First-principles data

## neutral hydrolysis in water of the Si–C linkage in Si(OH)3–C6H5 (cluster model of a low-k film as made or after plasma exposure), 3 further explicit waters, in pure water, direct path with no adduct
PBE0-D3(BJ)/SMD//B3LYP-D4 results
remark: this method missed its lab check; the change with temperature is unreliable
base-10 logarithm of the per-bond Eyring rate (s⁻¹) in neat water at 80 °C: -12.3
base-10 logarithm of the per-bond Eyring rate (s⁻¹) in neat water at 160 °C: -9.4

## surface reaction CHCHCC(O)CH2CH2CC* + O* ⟶ CCHCC(O)CH2CH2CC* + OH* on the Ir(100) slab
optB88-vdW//rev-vdW-DF2 results
remark: not checked against measurements
reaction energy for separately adsorbed reactants and products: 0.38 eV

## non-polar orthorhombic (Pbcn) Hf0.5Zr0.5O2 with Al on 6.25% of the cation sites and Cl on 3.12% of the anion sites, stress-free, one quasi-random Hf15Zr15Al2O62Cl2 cell
r2SCAN meta-GGA results
remark: not checked against measurements
E − E_Pca2_1: 8.9 meV per formula unit

## Ta2C [No. 164], vacancy-mediated beryllium diffusion, on Ta's site, paired with a vacancy of Ta
optB86b-vdW on r²SCAN geometries results
remark: the same calculation in r2SCAN missed its lab check
activation energy for diffusion with a frozen-in vacancy concentration: 2.24 eV

## an As vacancy with added N near the interface of Al2O3 on cation-terminated In0.5Ga0.5As(001), 2.0 Å into the In0.5Ga0.5As from interface 1, the upper cation-terminated (001) face of In0.5Ga0.5As against Al2O3
r2SCAN meta-GGA results
remark: one site in one model; includes a wider rearrangement of the stack; not checked against measurements
E_bind of N (isolated-atom reference, positive = stable against loss of the atom), same charge 0 with and without the atom: 5.47 eV
binding energy relative to an isolated N atom (positive if bound) with the Fermi level at the valence band maximum of In0.5Ga0.5As: 5.04 eV
E_b vs. free N atom (E_F = E_v + E_g/2 in In0.5Ga0.5As, > 0 if bound): 5.14 eV
N binding energy E_b (free-atom reference, positive if bound, E_F at the In0.5Ga0.5As CBM): 5.23 eV

## amorphous oxide with a metal composition of In:Ga:Zn = 3:1:2, Zn atom (bonded to 5 O; 2.60 Å from the defect) at interstitial H (charge -1; as a hydroxyl; nearest metals In at 2.5 Å, In at 2.6 Å, Zn at 2.6 Å, Zn at 2.7 Å and Zn at 2.7 Å)
LAK on r²SCAN geometries results
remark: such values missed their lab check; a learned potential made the glass; metals trap two of the electrons, and in HSE06 such forms are almost never as stable as charge +1; includes a lasting rearrangement of the glass
QCC C_Q for Zn-67: -12.6 MHz

## cleavage of the Si–O bond by aqueous HF2⁻ in the SiF3-OSi(OH)3 cluster model of SiO2, no further explicit waters, etchant at 1 mol/L, associative path
ωB97M-V/SMD//B3LYP-D4 results
remark: this method missed its lab check; with so few waters the separated reactants lie too high, so the etchant seems too reactive
ΔG_PC relative to isolated reactants (T = 25 °C): -53.8 kJ mol⁻¹

## HfZrO4 [Pc], W on Hf's site, polar orthorhombic phase, Hf and Zr in alternate (001) planes, charge -1, spin 3/2, about C1 symmetry, nucleus: W with 6 O at 2.06 to 2.21 Å, part of the defect and with the most spin
HSE06 hybrid DFT results
atomic spin population (Voronoi partitioning): 2.204 electrons
s contribution to the site's PAW-sphere spin magnetisation: 0.118 electrons
net p-electron spin within the atom's projector augmented-wave sphere: 0.005 electrons
integrated d spin density inside the atomic PAW sphere: 2.042 electrons
f-projected spin magnetization within the atom's PAW sphere: 0.002 electrons

## amorphous oxide with a metal composition of In:Ga:Zn = 4:1:1, O atom (bonded to 4 In; 3.34 Å from the defect) at an O vacancy with one H 4.0 Å away (charge -1; as H on metal; the missing O was bonded to 4 In; the metals nearest to the vacant site are In at 1.7 Å, In at 1.9 Å, In at 2.0 Å, Zn at 3.7 Å and Ga at 3.8 Å)
r2SCAN meta-GGA results
remark: such values missed their lab check; a learned potential made the glass; metals trap two of the electrons, and in HSE06 such forms are almost never as stable as charge +1
C_Q (e²qQ/h) of ¹⁷O: 1.61 MHz
η_Q: 0.80

## zinc-blende ZnSe [No. 216], pair made of a nitrogen atom occupying a selenium lattice site and the selenium vacancy, charge -1, Cs symmetry, local vibrational mode: the 3rd highest of 4, mainly a stretch of Zn-N
RPBE at r²SCAN's lattice results
remark: the structure may be metastable in r2SCAN
harmonic mode frequency ω (64-site supercell, Brillouin zone sampled at one point): 496 cm-1

## indium gallium oxide (amorphous, 1 In per 1 Ga), O atom (neighbours Ga at 1.90 Å (which has 4 O), Ga at 1.96 Å (4 O), In at 2.13 Å (5 O)), defect-free, quenched sample 8, 1 eV broadening, energy scale calibrated to ZnO's measured peak
r²SCAN with a full core hole results
remark: not checked against measurements; a learned potential made the glass
O K-edge σ_abs at peak 1 of 2: 1.03 Mb
cross section at the 2nd of 2 maxima in the O K-edge NEXAFS: 1.19 Mb

## V_O + H near the interface of a-ZrO2 on a-Al2O3, 5.2 Å into the amorphous Al2O3 from interface 1
HSE06 hybrid DFT results
remark: one site in one model; includes a wider rearrangement of the stack; its depth differs with its charge; not checked against measurements
detachment energy of hydrogen as a free atom when the Fermi level lies at the conduction band edge of amorphous ZrO2: 3.07 eV

## Ni3Si [No. 221], titanium atom occupying a silicon lattice site
optB86b-vdW on r²SCAN geometries results
remark: not checked against measurements
solution energy of Ti relative to bulk Ti and bulk Si: 0.01 eV

## beta-Si3N4, pair made of silicon on the nitrogen site and the hydrogen interstitial, on the N site with 3 Si neighbours at a mean 1.74 Å, net spin 1 μB at charge -1 and 0 μB at charge -2, in a metastable form at charge -2
DD-r²SCAN results
remark: one charge is never the lowest (negative U); the pair isn't bound at some charges; such barriers missed their lab check, and real ones can be far lower
classical electron-capture energy barrier from the crossing of the configuration-coordinate curves, initial charge -1: 0.13 eV
Marcus activation energy for electron capture by the defect in charge state -1: 0.11 eV

## indium zinc oxide (amorphous, 5 In per 1 Zn), In atom (bonded to 5 O; 3.48 Å from the defect) at an O vacancy (charge 0; the missing O was bonded to 3 In; nearest metals In at 1.7 Å, In at 1.8 Å, In at 2.1 Å, In at 3.5 Å and In at 3.8 Å)
HSE06 on r²SCAN geometries results
remark: such values missed their lab check, which had only other elements; a learned potential made the glass; it may ionize in a larger cell
¹¹⁵In C_Q: -448 MHz

## La_Sr-doped cubic SrTiO3 (Pm-3m) at 12.5% Sr-site occupancy (2.1×10^21 cm^-3), periodic array of neutral dopants, at the undoped r2SCAN lattice, no spin-orbit coupling
LAK on r²SCAN geometries results
remark: the same calculation in HSE06 missed its lab check; forms that distort the whole host were lower
calculated carrier-induced bandgap shift at matched electron density (undoped host, uniform neutralising background): 0.181 eV
optical effective mass of the undoped host with the same number of electrons added in a jellium background: 0.824 m0
bare plasma frequency ω_p of the dopant-free host with equally many electrons in jellium: 1.87 eV

## uncovered Ge(100)-p(2×2) with buckled surface dimers, reaction Ti(NMe2)4 → Ti(NMe2)3* + NMe2* (dissociative adsorption), 1.28 nm² cell
r²SCAN+rVV10 results
remark: the saddle covers only a later part of the step
ZPE(TS) − ZPE(separated reactants): 0.05 eV

## HfO2/SiO2 gate stack on Si(110), interstitial H (charge +1; 2.4 Å into the amorphous HfO2 from the SiO2/HfO2 interface nearest the channel's lower face; nearest its centre are H at 0.0 Å, O at 1.0 Å and O at 2.3 Å) in a stack
PBEsol on HSE06 geometries results
remark: atoms' shifts narrowly missed their lab check; one small model of the interface
defect-induced initial-state O 1s CLS of a single atom at 3.5 Å from the centre of the defect: 0.18 eV
defect-induced O 1s XPS binding energy shift in the initial-state approximation for the one atom of the lower-valued of 2 types located 3.6 Å from the center of the defect: 0.04 eV
defect-induced O 1s XPS binding energy shift in the initial-state approximation for the one atom of the higher-valued of 2 types located 3.6 Å from the center of the defect: 0.18 eV
defect-induced initial-state Hf 4f CLS of a single atom at 3.6 Å from the centre of the defect: 0.04 eV

## fluorinated α-Al2O3(0001) with 10.2×10¹⁴ F/cm², ligand transfer F* + AlCl(CH3)2 → Cl* + AlF(CH3)2, which hands Cl to a top Al atom (originally bonded to 2 O and 2 F; already with 1 Cl in place of as many F), 1.37 nm² cell
HSE06-D3(BJ)//r²SCAN+rVV10 results
remark: not checked against measurements; the starting surface has a lower form
adsorption energy of the unreacted molecule (negative = exothermic): -1.78 eV
ΔE_r from isolated reactants to desorbed products: 0.90 eV

## diffusion of the pair of substitutional S and a vacancy on Ni sites along the coincidence interface of NiAl(110) with Si-terminated 3C-SiC(111), matched at 10:14 surface cells, rotated by 10.9°, SiC strained by 1.4% and -0.6%
r2SCAN meta-GGA results
remark: this method missed its lab check; an idealized interface
E_m along [001]: 3.52 eV
E_m along [1-10]: 3.52 eV
lowest activation energy for migration along the boundary minus that in the bulk: 0.64 eV
migration barrier in the easiest direction minus the bulk's, plus the segregation energy: -2.06 eV

## zinc-blende GaAs [F-43m], N on As's site next to interstitial H, charge 0, spin 1/2, about C3v symmetry, nucleus: As with 4 Ga at 2.43 to 2.45 Å, 2.43 Å from the atom with the most spin, mean of 3 alike
HSE06 hybrid DFT results
remark: the isotropic part lacks core polarization; in a test radical the isotropic part was over 25% off the all-electron value
⁷⁵As isotropic hyperfine coupling constant a_iso: 68.5 MHz
b(⁷⁵As) (anisotropic hf term, A∥ = a + 2b): 14.3 MHz

## the reaction CH3NC(CH3)(O)O* → CH3NC(CH3)O* + O* on Cu(111)
optB88-vdW//rev-vdW-DF2 results
remark: not checked against measurements
reaction energy for separately adsorbed reactants and products: -1.18 eV

## Zn at the Σ13 (510)[001] symmetric tilt grain boundary in bcc Mo, substituting for Mo, 1.32 solute atoms per nm²
LAK + Landauer transport results
remark: the same calculation in r2SCAN missed its lab check on pure metals' clean boundaries; may not be converged
excess specific resistance relative to the clean boundary: 0.073 fΩ m²
Sharvin-corrected specific resistance: 0.698 fΩ m²
mean electron reflectance: 45.4 %
conductance per area from the Landauer formula: 0.6505 ×10¹⁵ S/m²

## α-cristobalite SiO2(101) with a single-silanol density of 4.9 nm⁻², reaction O-H* + Al(OiPr)3 → O-Al(OiPr)2* + iPrOH (first ligand exchange), 1.63 nm² cell
rev-vdW-DF2//r²SCAN+rVV10 results
remark: r2SCAN+rVV10 missed its lab check on barriers
activation energy from the adsorbed state: 0.15 eV
ΔE_TS (vs. separated reactants): -1.87 eV
reverse energy barrier from the product state before desorption: 0.63 eV
overall energy barrier including desorption (largest rise from any state to a subsequent one): 0.95 eV

## gaseous LaH(NMe2)2, name: bis(dimethylamido)hydridolanthanum
B2GP-PLYP-D3(BJ)//ωB97X-D3(BJ) results
remark: not checked against measurements
VIE: 7.58 eV
AIE: 6.87 eV
vertical electron affinity EA_v: 0.28 eV
adiabatic EA: 0.39 eV
E(neutral) − E(anion) at the anion's equilibrium geometry: 0.51 eV

## amorphous Ga-Zn oxide (Ga:Zn = 1:2), Zn atom (neighbours O at 1.96, 1.99, 2.04 and 2.17 Å; nearest metal Zn at 3.00 Å; 2.27 Å from the defect) at interstitial H (charge +1; as a hydroxyl; nearest metals Zn at 2.3 Å, Zn at 2.5 Å, Ga at 2.6 Å, Zn at 2.8 Å and Zn at 2.9 Å)
r2SCAN meta-GGA results
remark: not checked against measurements; a learned potential made the glass; without the cell's charged background, about 0.2 eV higher per unit of positive charge; with the core hole its sign may differ
Zn 1s binding energy shift without final-state effects, relative to the Zn average in the defect-free film: 0.16 eV
Zn 1s binding energy shift without final-state effects, relative to the same atom in the absence of the defect: 0.72 eV

## first intermediate in the aqueous cleavage of the Si-N bond of Si(NH2)F2-N(SiH3)2 (a cluster model of silicon nitride) by HO2⁻ (keeping its O-O bond), 3 further explicit waters, etchant at 1 mol/L, associative path; at this point: adduct
B3LYP-D4/C-PCM results
distance between the central Si and the leaving N: 1.760 Å
new-bond length d(Si–O): 1.736 Å
bond angle between the newly attached and departing groups: 117 degrees

## porous OSG (SiCOH) network of composition Si27C18O45H54 with three Si atoms for every two methyl groups, reaction Si-CH3 + CH3OH → Si-OCH3 + CH4 of one molecule with one Si-CH3 bond, at one 1.84 Å bond picked as typical, with the attacked Si bonded to 3 O and 1 C, and the leaving C to 3 H and 1 Si at angles of 109°, 111° and 112° to the bond, before the molecule comes
r²SCAN+rVV10 results
remark: the glass is a bond-switching model
QTAIM charge of the attacked Si center: 3.15 e
Bader charge on the leaving C atom: -0.76 e

## anatase-phase TiO2 in which 2 Mg and 4 Sb replace Ti atoms in a cell of 12 formula units, lowest arrangement found, stress-free, space group P-1, the ideal anatase cell's axes a ≤ b, single domain at 0 K and fixed strain
DFT (PBEsol) results
remark: the same calculation in r2SCAN+rVV10 missed its lab check
large-signal permittivity along b over ±1 MV/cm: 35.2
induced polarization ΔP along b at E = 1 MV/cm: 3.03 μC/cm²
W_st (1 MV/cm, E ∥ b): 1.49 J/cm³

## c-BN, selenium atom occupying a nitrogen lattice site, with the pure elements as reservoirs
HSE06 hybrid DFT results
remark: not checked against measurements
formation energy with the Fermi level at midgap: 9.01 eV
ground-state defect charge for E_F − E_V = E_g/2: 1 e
formation energy in the +1 charge state with the Fermi level at the valence band maximum: 6.11 eV

## P on In's site near the interface of Al2O3 on In-terminated InP(001), 3.0 Å into the InP from interface 1, the upper cation-terminated (001) face of InP against Al2O3, at a site bonded to 4 P
HSE06 hybrid DFT results
remark: one site in one model; includes a wider rearrangement of the stack; not converged with the cell's size; this method missed its lab check
Fermi level position above the InP VBM where the stable charge state changes between +2 and 0: 0.56 eV
E_C − E_t (+2/0, InP): 0.76 eV
thermodynamic charge-state transition energy (+2/0) measured from the valence band top of amorphous Al2O3: 2.30 eV
(+2/0) charge transition level below the CBM of amorphous Al2O3: 3.13 eV

## interstitial H in amorphous In2O3 (in cells of 150 atoms), charge +1, as a hydroxyl whose O is bonded to In at 2.22 Å, In at 2.24 Å, In at 2.43 Å, with the next O 2.58 Å from H
r2SCAN meta-GGA results
remark: a learned potential made the glass; this method's wavenumbers just missed their lab check
harmonic O-H stretching frequency: 3660 cm-1
oxygen–hydrogen bond length: 0.971 Å
q_Bader(H): 0.56 e